Calculated properties

At the GW (G0W0@r²SCAN) level, HfSSe (space group P3m1, #156) shows a calculated bandgap of 1.23 eV.